AlAuSe2 (space group I-42d) by r²SCAN (remark: doubtful) → direction-averaged optical dielectric constant 8.403, n_∞ (orientational average) 2.899
Bi2GaInMg4N8 (space group Pm) by r²SCAN+D3(BJ)-ATM (remark: doubtful) → direction-averaged optical dielectric constant 6.927, n_∞ (orientational average) 2.632